DFT (PBEsol) gives a single copper adatom on copper (111) with ruthenium on a quarter of the top-layer lattice sites (remark: the added element's arrangement is assumed) a nearest-neighbor Cu distance at the lowest-energy site of 2.38 Å, an adsorption height at the most stable site, measured from the clean surface's topmost atom of 1.87 Å, a net atomic charge from Bader analysis at the most stable site of 0.09 e and an adatom local spin magnetic moment, magnitude, by Hirshfeld analysis at the energetically most favorable site of 0.00 μ_B.
r²SCAN-D4//ωB97X-D3(BJ) gives the gas-phase ion-pair formation e⁻ + InHMe2 → InHMe⁺ + CH3⁻ + e⁻ (remark: not checked against measurements) a thermochemical onset at 0 K of 8.89 eV.
RPBE//rev-vdW-DF2 gives the reaction RuCp2* → Ru(Cp)* + (Cp)* on Ru/Si-terminated CsCl-type RuSi(110) (remark: this method puts whole depositions too far uphill) an energy of reaction with all species adsorbed separately of -0.01 eV.
hybrid DFT (HSE06) predicts that O_N–Va_Ga in GaN (lowest-energy configuration for each charge state) (remark: not checked against measurements) has a minimum principal component of the elastic dipole tensor, charge state -1, Fermi level at the valence band maximum (positive for expansion) of 0.2 eV, a middle eigenvalue of the elastic dipole tensor, charge state -1, E_F at the valence band maximum (positive for lattice expansion) of 3.5 eV and a maximum eigenvalue of the elastic dipole tensor P_ij for q = -1 and E_F = E_VBM (positive = expansive) of 4.5 eV.